{"formula": "Al1 Cr1 O5 Sr2", "sg": "Ima2", "xc": "r2SCAN", "largest local moment [μB]": 2.37, "magnetisation μ_0M [T]": 0.00, "energy gain of the FM state over the most stable alternative spin configuration [meV per magnetic atom]": -89}
{"formula": "Mo1 S4 Ta2 Te2", "sg": "R-3m", "xc": "r2SCAN+rVV10", "remark": "the magnetic order is undecided", "largest local moment [μB]": 0.29, "magnetisation μ_0M [T]": 0.08, "Fermi-level spin polarization magnitude [%]": 44, "energy gain of the FM state over the most stable alternative spin configuration [meV per magnetic atom]": 0.0}
{"formula": "F1 O26 Ta9 Y3", "sg": "P2_1/m", "xc": "r2SCANh", "remark": "the magnetic order is undecided", "largest local moment [μB]": 0.13, "magnetisation μ_0M [T]": 0.02}
{"formula": "ScCr5Te9", "sg": "P-3", "xc": "r2SCAN+rVV10", "remark": "the magnetic order is undecided", "largest local moment [μB]": 3.34, "magnetisation μ_0M [T]": 0.18, "Fermi-level spin polarization magnitude [%]": 74, "energy gain of the FM state over the most stable alternative spin configuration [meV per magnetic atom]": -1}